| compound | theory | remark | result |
|---|---|---|---|
| FeCo (110)/SnF₄ (001) | r2SCAN+rVV10 with HSE06 band edges | this method failed a lab check: a barrier's change between two metals on one substrate | electron barrier 0.475 eV; hole barrier 5.07 eV |
| cubic TaN (100)/hexagonal BN (0001) | r2SCAN+rVV10 with HSE06 band edges | this method failed a lab check: a barrier's change between two metals on one substrate | electron barrier 1.11 eV; hole barrier 4.41 eV |
| NiAl (110)/RuAl (100) interface, fit 3 | r2SCAN+rVV10 | - | work of separation 4.46 J/m²; shortest distance across 2.42 Å; contact potential 0.311 eV |
| Fm-3m CdO(100) on P21/c ZrO2(11-1) | r2SCAN+rVV10 | - | work of separation 1.12 J/m²; shortest distance across 2.12 Å; interface dipole -1.67 eV |